First-principles data

DFT (PBE) predicts that OsScB2 [No. 62] has a formation energy per atom of -0.68 eV per atom.
r²SCAN+rVV10 predicts that HgCl [P21/c] has a formation energy per atom of -0.72 eV per atom. In experiments on HgCl (calomel, I4/mmm), the formation enthalpy is -0.6864 eV/atom (298.15 K).
r²SCAN+U predicts that NiRb2Cs2O5 [No. 2] has a formation energy per atom of -1.16 eV per atom.
r2SCAN meta-GGA gives WCoN2 [No. 186] (without spin polarization) a formation energy per atom of -0.02 eV per atom.